Calculated properties

WTeMo2O12 (I4mm)
functional: SevenNet-l3i5 (machine-learned potential)
remark: doubtful: the cell and its end members may not have kept one structure
enthalpy of mixing ΔH_mix from the P4mm end members WMoO6 and TeMoO6: -3.500 meV/atom